Simulation summary

Formula	Symmetry	Case	Functional	Calculated min. direct gap [eV]
orthorhombic AlB7N8	Cmm2	-1.5% uniaxial strain along [100]	HSE06@PBE	5.483